1. Fe3 Si2 (C2/m, monoclinic): r2SCAN density 7.16 g/cm³, signed distance to the hull of all other phases (positive above) 18 meV atom⁻¹, cohesive energy 4.89 eV atom⁻¹, N(E_F) 0.17 per eV per atom
2. calcium silicon nitride (CaSiN2) (Pna21, orthorhombic): r2SCAN density 3.22 g/cm³, cohesive energy 5.51 eV atom⁻¹